First-principles data

formula, space group, case, theory, result
CsZnP, Cmcm, -, HSE06, computed direct band gap 1.59 eV; computed band gap with SOC 1.59 eV; theoretical density 2.81 g/cm³; E_compound − E_competing phases 51 meV per atom
sodium magnesium niobium oxide (Na₂MgNb₄O₈), "P2/m, No. 10", -, the Bethe-Salpeter equation (on r2SCAN's bands), S_1 exciton binding energy (BSE) 0.193 eV; E(S_1) − E(T_1) 61.4 meV; lowest bright exciton oscillator strength for optimally polarised light 2.5 per nm³; total oscillator strength of the lowest bright exciton 0.82 per nm³; E(first non-dark singlet) − E(S_1) 0.000 meV; E(first bright exciton) − E(S_1) 0.000 meV
zinc aluminum tin nitride (ZnAl₂SnN₄), "I-4, No. 82", (102)-oriented surface, r2SCAN, surface energy γ 2.2 J m⁻²
Sr3Pb2Ti6SnO18, Amm2, -, SCAN, V/N 12 Å^3/atom
Zn7Mn9S16, P-4, "gap: HSE06, wavelength: 193, period: 100, width: 30, height: 150", "r2SCAN with the gap of HSE06, with independent particles", "n (film, λ = 193 nm) 2.30; film extinction coefficient at 193 nm 1.23"
I₄In₃Sc₃Te₄(10-17) surface, "R3m, No. 160", -, r2SCAN+rVV10, surface energy γ 0.3 J m⁻²
iron vanadium oxide (FeVO₃), "Pna2₁, No. 33", -, r2SCAN+U, formation energy -2.0 eV atom⁻¹
GaInLi₂P₄Zn₂, "P-4m2, No. 115", -, HSE06, computed E_g 1.7 eV